DFT results

Formula  System  Functional  Remark  Result
one H₂O molecule on free-standing graphene with an N_4V_2 defect (a divacancy whose 4 rim atoms are N)  -  r²SCAN+rVV10  r2SCAN+rVV10 missed its lab check on the few such cases measured; the molecule can also react with the sheet  physisorption energy (negative if bound) -0.520 eV
one Cl₂ molecule on free-standing monolayer h-BN, 13-atom hole (three rings about one B), 9 rim atoms each with one H  -  RPBE-D3(0) on r²SCAN+rVV10 geometries  r2SCAN+rVV10 missed its lab check on the few such cases measured  physisorption energy (negative if bound) -0.310 eV
clean InP(111)A-2×2  reaction As4(g) → As4* (adsorption of a growth species), 1.80 nm² cell  r²SCAN+rVV10  not checked against measurements  energy of the adsorbed system relative to the separated surface and adsorbate -0.67 eV
atomic P on the Si-terminated C49-TiSi2(021) surface  axes a < c < b, 1.2 P atoms/nm², most stable site  r²SCAN+rVV10 on rescaled rev-vdW-DF2 geometries  the same calculation in rev-vdW-DF2 missed its lab check on pure metals; the real surface would probably be partly covered by its own adatoms  reaction energy ΔE of PH₃(g) → P(ads) + 3/2 H₂(g) (ΔE < 0 exothermic) -1.26 eV
O* on Sc-terminated ScSi(010)  c < a < b axes, O loading 1.7 atoms/nm², energetically preferred site  rev-vdW-DF2  this method missed its lab check on pure metals  ΔE_ads for H₂O(g) + * → O* + H₂(g) (negative if exothermic) -1.49 eV
atomic silicon on Rh(110)  1.6 Si atoms per nm², energetically preferred site  BEEF-vdW on rescaled rev-vdW-DF2 geometries  the same calculation in rev-vdW-DF2 missed its lab check on pure metals  Si adsorption energy relative to bulk Si, negative when exothermic -1.74 eV
atomic H on the Mo/Si-terminated tetragonal MoSi2(110) surface  1.9 H atoms per nm², energetically preferred site  BEEF-vdW on rescaled rev-vdW-DF2 geometries  the same calculation in rev-vdW-DF2 missed its lab check on pure metals  E_ad of H with μ_H = ½ E(H₂) (gas-phase molecule, E_ad < 0 exothermic) -0.12 eV
unpassivated clean GaSb(110) surface  reaction InCH3(g) → InCH3* (adsorption of a growth species), 1.58 nm² surface cell  RPBE//r²SCAN+rVV10  not checked against measurements  energy of the adsorbed system relative to the separated surface and adsorbate -1.07 eV
c(4×4)α reconstruction of clean GaAs(001)  reaction InCl(g) → InCl* (adsorption of a growth species), 1.28 nm² surface cell  rev-vdW-DF2//r²SCAN+rVV10  not checked against measurements; includes a rearrangement of the surface  energy of the adsorbed system relative to the separated surface and adsorbate -1.39 eV
atomic hydrogen on W(100)  1.2 H atoms per nm², energetically preferred site  BEEF-vdW on rescaled rev-vdW-DF2 geometries  the same calculation in rev-vdW-DF2 missed its lab check on pure metals  E_ad of H with μ_H = ½ E(H₂) (gas-phase molecule, E_ad < 0 exothermic) -0.79 eV
one Ar atom on free-standing graphene with a trivacancy  -  RPBE-D3(0) on r²SCAN+rVV10 geometries  r2SCAN+rVV10 missed its lab check on the few such cases measured  physisorption energy (negative if bound) -0.080 eV
N adatom on the mixed Si/Ti-terminated Ti₅Si₃(0001) surface  2.1 N atoms per nm², energetically preferred site  rev-vdW-DF2  this method missed its lab check on pure metals  reaction energy ΔE of NH₃(g) → N(ads) + 3/2 H₂(g) (ΔE < 0 exothermic) -1.73 eV
H-precovered GaN(0001̄)  reaction InCH3(g) → InCH3* (adsorption of a growth species), θ(H) = 3/4, in-plane cell area 1.05 nm²  RPBE//r²SCAN+rVV10  not checked against measurements  energy of the adsorbed system relative to the separated surface and adsorbate -0.38 eV
H-covered InN(0001)-2×2 with N adatoms  reaction GaH(g) → GaH* (adsorption of a growth species), 1.30 nm² cell  RPBE//r²SCAN+rVV10  not checked against measurements; a bond of the slab itself opens  energy of the adsorbed system relative to the separated surface and adsorbate -1.84 eV
atomic B on the Al/Ru-terminated RuAl(110) surface  1.3 B atoms/nm², most stable site  RPBE on rescaled rev-vdW-DF2 geometries  the same calculation in rev-vdW-DF2 missed its lab check on pure metals  reaction energy ΔE of BH₃(g) → B(ads) + 3/2 H₂(g) (ΔE < 0 exothermic) -1.06 eV